Computed values

RhAl<sub>3</sub> (Pm-3m, #221), -1% axial strain in the [111] direction
functional: revTPSS
density of states within about 0.2 eV of the Fermi level: 0.307 states/eV per atom
mean Fermi velocity: 6.158 10⁵ m/s
energy relative to the unstrained cell: 0.837 meV/atom
uniaxial stress, positive in tension: -1.921 GPa

NbWTaS6, sheet
functional: DFT (PBE)
density of states within about 0.2 eV of the Fermi level: 0.331 states/eV per atom

NbW<sub>2</sub>S<sub>6</sub> (P-3m1, #164), at 3 gigapascals
functional: r2SCAN+rVV10
density of states within about 0.2 eV of the Fermi level: 0.417 states/eV per atom

Eu2MgO3 (Immm), -0.8% biaxial strain in the (010) plane
functional: DFT (PBEsol)
density of states within about 0.2 eV of the Fermi level: 0.555 states/eV per atom
spin polarisation near the Fermi level: 90.97 %
largest spin moment on one atom: 6.590 μB
energy relative to the unstrained cell: 1.673 meV/atom
mean in-plane stress, positive in tension: -2.283 GPa

CrNbO<sub>4</sub> (I-4m2, #119), ε<sub>biax</sub> = +0.5% in the (110) plane
functional: DFT (PBEsol)
density of states within about 0.2 eV of the Fermi level: 0.147 states/eV per atom
spin polarisation near the Fermi level: 71.11 %
energy relative to the unstrained cell: 0.311 meV/atom
mean in-plane stress, positive in tension: 1.000 GPa

AgAu2In3 (P3m1), on the lattice of CuAu2In3
functional: DFT (PBEsol)
density of states within about 0.2 eV of the Fermi level: 0.344 states/eV per atom

Cu<sub>3</sub>PTe<sub>4</sub> (I-42m, #121), ε<sub>biax</sub> = -2% in the (100) plane
functional: DFT (PBEsol)
density of states within about 0.2 eV of the Fermi level: 0.204 states/eV per atom
energy relative to the unstrained cell: 4.471 meV/atom
mean in-plane stress, positive in tension: -1.431 GPa

D022 Pd<sub>3</sub>In, initialized in form 2 of I4/mmm
functional: DFT (PBE)
density of states within about 0.2 eV of the Fermi level: 0.409 states/eV per atom
mean Fermi velocity: 6.443 10⁵ m/s